Compound; Space group; Method; Result
TaNb2Mn3Co3Ga3; Imm2; MACE-MPA-0 (machine-learned potential); "VRH shear modulus G 84.15 GPa; VRH Young's modulus 219.2 GPa; largest normal-mode wavenumber at the simulation cell's Brillouin-zone center 267.2 cm-1; mixing enthalpy with respect to F-43m TaMnCoGa and F-43m NbMnCoGa -0.741 meV atom⁻¹; Hill-averaged Poisson ratio 0.302; vL (polycrystal) 5.603 km/s"
BaTaBiO6; P312; PET-MAD-S 1.6+D3(BJ) (machine-learned potential); "VRH shear modulus G 33.56 GPa; VRH Young's modulus 89.11 GPa; elastic stiffness constant C11 190.0 GPa; elastic stiffness constant C12 105.7 GPa; elastic stiffness constant C13 48.98 GPa; elastic stiffness constant C33 85.43 GPa"